CdMgS₂ (P4/mmm)
functional: LDA
V/N: 18.1 Å3/atom